DFT results

- O vacancy with 2 F atoms added near the interface between HfO<sub>2</sub> and Ge(001), in amorphous HfO<sub>2</sub>, 0.4 Å from interface 1, where the upper (001) face of Ge meets HfO<sub>2</sub>: HISS (remark: one site in one model; includes a wider rearrangement of the stack; not checked against measurements) E<sub>b</sub> relative to 2 free F atoms (positive if bound), at fixed charge q = 0 10.24 eV, E<sub>b</sub> relative to 2 free F atoms (positive if bound), at fixed charge q = -1 10.43 eV, E<sub>b</sub> relative to 2 free F atoms (positive if bound), at fixed charge q = -2 10.40 eV, energy gained on binding 2 isolated fluorine atoms, Fermi level at the VBM of Ge 10.24 eV, binding energy relative to 2 atomic F (positive if bound), Fermi level at the center of the Ge bandgap 10.24 eV, energy gained on binding 2 isolated fluorine atoms, Fermi level at the CBM of Ge 10.24 eV
- O vacancy decorated with 2 F atoms near the (001) interface of monoclinic HfO<sub>2</sub> on amorphous SiO<sub>2</sub>, distance to interface 1 = 1.5 Å, in m-HfO<sub>2</sub>: HSE06 hybrid DFT (remark: one site in one model; not checked against measurements) E<sub>b</sub> relative to 2 free F atoms (positive if bound), at fixed charge q = 0 12.24 eV, E<sub>b</sub> relative to 2 free F atoms (positive if bound), at fixed charge q = -1 12.07 eV, E<sub>b</sub> relative to 2 free F atoms (positive if bound), at fixed charge q = -2 11.93 eV, binding energy (positive if bound) relative to 2 free F atoms (Fermi level at the CBM of monoclinic HfO2) 12.07 eV
- an As vacancy with added 2 F near the interface of Al2O3 on Ga-terminated GaAs(001), 1.7 Å into the GaAs from interface 1, the upper cation-terminated (001) face of GaAs against Al2O3: HISS (remark: one site in one model; the defect moves or rebonds away from this site; includes a wider rearrangement of the stack; not checked against measurements) E<sub>b</sub> relative to 2 free F atoms (positive if bound), at fixed charge q = 0 9.97 eV
- an O vacancy with added 2 F near the interface of SiO2 on the polar faces of 4H-SiC, 0.7 Å into the amorphous SiO2 from interface 2, the C face, (000-1), of 4H-SiC against SiO2: HISS (remark: one site in one model; its depth differs with its charge; not checked against measurements) E<sub>b</sub> relative to 2 free F atoms (positive if bound), at fixed charge q = -1 10.15 eV, binding energy (positive if bound) relative to 2 free F atoms (Fermi level at the CBM of 4H-SiC) 10.12 eV